- Ca3RuO6(11-3) [P2_1/c, #14]: DFT (r2SCAN) surface formation energy 1.0 J/m2